{"formula": "second intermediate in the aqueous oxidation of the Si-Sn bond of Si(OH)3-SnH3 (a cluster model of SiGeSn) by H2O2", "case": "3 further explicit waters, etchant at 1 mol/L, multistep oxidation; at this point: with the bond broken and a new group on the center", "xc": "ωB97M-V/SMD//B3LYP-D4", "net atomic charge of the silicon centre from intrinsic atomic orbitals [e]": 1.96, "intrinsic atomic orbital (IAO) charge of the departing tin [e]": -0.17}